Calculated properties

| crystal | case | functional | remark | adsorption energy for molecular (undissociated) adsorption, negative if favourable [eV] |
|---|---|---|---|---|
| bare W(110) | dicarbonyl(methylcyclopentadienyl)(nitrosyl)molybdenum adsorbed on a full inhibitor layer of acetylacetone (enol) (bound by Hacac → C5H7O2* + ½ H2; 2.7 per nm²), less one molecule per cell,, 1.48 nm² cell | rev-vdW-DF2//r2SCAN+rVV10 | not checked against measurements; the adsorbed molecule has taken so much charge that it has all but reacted | -5.83 |
| amorphous SiO2 with 4.1 OH per nm² | (diisopropylamino)silane adsorbed, 1.45 nm² cell | r2SCAN+rVV10 | not checked against measurements; one patch of a glass that a learned potential made; the reference surface relaxed to a lower form; the slab has a lower form | -1.10 |